Ti-doped Cu(111) (one substitutional Ti in the topmost layer)
functional: rev-vdW-DF2
remark: this method missed its lab check on pure metals
E_sub (Ti replacing Cu, solid Ti and Cu as references): 0.40 eV
energy of the impurity at this site relative to the same kind of site 4.1 Å deep (negative means more stable here): 0.25 eV

β-Si3N4 (space group P63/m), P on Si's site next to P on Si's site, charge -1, spin 1/2, about C1 symmetry, nucleus: N with 3 Si at 1.72 to 1.74 Å, 3.04 Å from the atom with the most spin
functional: DD-PBE0 on HSE06 geometries
remark: this charge is never the stable one
isotropic ¹⁴N hfcc: 4.56 MHz
b(¹⁴N) in A∥ = a + 2b: 1.75 MHz
CQ(¹⁴N): -2.47 MHz
Voronoi atomic spin population ρ: 0.042 electrons

Hf(OMe)4 adsorbed on Ru(0001), with a full layer of H in fcc hollows, adsorbed without dissociation, 0.99/nm²
functional: r²SCAN+rVV10
distortion energy of the surface on adsorption: 0.01 eV
deformation energy of the adsorbate: 0.10 eV
E_int between the deformed adsorbate and surface: -0.91 eV
E_ads,nl (nonlocal dispersion part of the adsorption energy): -0.66 eV

BBr(a) → B(a) + Br(a) dissociation step on the Mo(110) facet
functional: optB88-vdW//rev-vdW-DF2
remark: not checked against measurements
reaction energy with each species adsorbed separately: -0.88 eV

monoclinic ZrO2 (space group P21/c), Rh_Zr center, N↑ − N↓ equivalent to 1 μB at q = -4 and 0 μB at q = -5, higher-lying local minimum at q = -5
functional: DFT-r2SCAN
remark: one charge is never the lowest (negative U); it has rearranged away from the named sites; one charge would lose its carrier to a band; this method missed its lab check
charge-state transition level (5−/4−) referenced to the VBM: 4.28 eV
charge-state transition level (5−/4−) under the CBM: -0.12 eV

gas-phase reaction [CH3][N]1[SiH]2[N]([CH3])[C]12[CH3] → [CH3][N]1[SiH]2[N][C]12[CH3] + CH3
functional: rev-vdW-DF2//PBE0-D3(BJ)
reaction enthalpy ΔrH at T = 298 K: 279.3 kJ/mol

diamond-cubic Ge (space group Fd-3m), (H_i + N_Ge) complex, at the measured lattice, charge 0, C3v symmetry, local vibrational mode: the 3rd highest of 4
functional: RPBE
harmonic vibrational frequency (64-site supercell, single k-point): 420 cm-1

outward diffusion of N at the Si-terminated NiSi2(111) surface, 2.0 N atoms/nm², from its most stable site 2.58 to 5.16 Å deep to that up to 2.58 Å deep
functional: RPBE + harmonic transition-state theory on rescaled rev-vdW-DF2 geometries and vibrations
remark: not checked against measurements; a whole plane shifted sideways, so it may depend on the slab's size; a lower minimum on the inner side makes the barrier from there higher
base-10 logarithm of the rate constant in s⁻¹ at 200 °C: 8.8
base-10 logarithm of the rate constant in s⁻¹ at 300 °C: 9.5
base-10 logarithm of the rate constant in s⁻¹ at 400 °C: 10.0